Calculated properties

Within ωB97M(2) with measured sublimation enthalpies, the reaction MoCl$_{5}$(g) + 5/4 CH$_{3}$OH(g) → Mo(s) + 5/4 CO(g) + 5 HCl(g) (remark: the same calculation in ωB97M-V missed its lab check) is found to have a reaction enthalpy at 298 K of 0.57 eV.